DFT results

Ba2PbSe in Cmcm; r2SCAN+rVV10; net magnetic moment 0.00 μB/atom
K6AlO3 in C2/m; r²SCAN; volume 41.4 Å³/atom